At the r²SCAN level, MnHfF6 (R-3) (remark: doubtful: the cell may not be fully relaxed) shows a crystal density of 4.210 g/cm³, a cell parameter a of 5.779 Å and a unit cell dimension c of 14.21 Å. In the lab, it shows c = 14.11 Å (LiSbF6 type, low-temperature form, at or below 185 K). In the lab, MnHfF6 (Fm-3m) shows a density of 4.25 g/cm³ (X-ray density, X-ray powder diffraction).
According to GGA-PBEsol, Ga2Al (C2/m) has a cell parameter a of 5.009 Å, a lattice parameter b of 2.875 Å, a crystal density of 5.393 g/cm³ and a ∠(a, c) of the conventional cell of 103.6 degrees.
According to r²SCAN, ScSbGa₂O₆ (No. 27) (remark: doubtful) has a hole eff. mass (directional harmonic avg.) of 1.576 m_e.
According to GGA-PBEsol, Ga₂LiCsS₄ (No. 82) has a volume of 24.6 Å^3/atom.